LaAlO3 (Imma) / HSE06 hybrid DFT / computed width of the largest electronic gap close to EF 5.218 eV / computed energy separation between the highest filled and lowest empty states 5.218 eV [lab value: LaAlO3 (perovskite): band gap = 5.6 eV (d-state bandgap)]